## CoTi$_2$S$_4$ (space group No. 12), at 4 GPa
r²SCAN results
D(E) averaged from about 0.2 eV below to about 0.2 eV above E$_F$: 0.565 states/eV per atom

## TaTiRu$_3$Co$_3$ (space group No. 115)
r²SCAN results
D(E) averaged from about 0.2 eV below to about 0.2 eV above E$_F$: 1.125 states/eV per atom

## AuCu$_2$Li (space group No. 119), +2.4% (110) biaxial strain, out-of-plane dimension fixed
HSE06 results
D(E) averaged from about 0.2 eV below to about 0.2 eV above E$_F$: 0.224 states/eV per atom
avg. Fermi velocity v$_F$: 11.83 10⁵ m/s

## PrAgAl$_3$ (space group No. 107), +1.5% biaxial strain parallel to (100)
HSE06 results
D(E) averaged from about 0.2 eV below to about 0.2 eV above E$_F$: 0.216 states/eV per atom
degree of spin polarisation around E$_F$: -3.69 %
largest on-site spin moment: 2.034 Bohr magnetons
ΔE vs. the undeformed cell: 2.993 meV atom⁻¹
average of the two in-plane principal stresses (tension taken as positive): 1.980 GPa

## BaSbAs (space group No. 11)
r²SCAN results
remark: doubtful
D(E) averaged from about 0.2 eV below to about 0.2 eV above E$_F$: 0.292 states/eV per atom

## MgInSnSb (space group P4mm)
LDA results
remark: doubtful
D(E) averaged from about 0.2 eV below to about 0.2 eV above E$_F$: 0.421 states/eV per atom
avg. Fermi velocity v$_F$: 9.083 10⁵ m/s

## Hf$_4$C$_2$AsS (space group No. 187), uniaxial strain ∥ [0001]: +1%
r²SCAN results
D(E) averaged from about 0.2 eV below to about 0.2 eV above E$_F$: 0.317 states/eV per atom
ΔE vs. the undeformed cell: 1.331 meV atom⁻¹
σ$_{uniaxial}$ (tensile > 0): 2.623 GPa

## Au3AgSn3 (space group Cm), on the lattice of Ni3AgSn3
AM05 results
D(E) averaged from about 0.2 eV below to about 0.2 eV above E$_F$: 0.279 states/eV per atom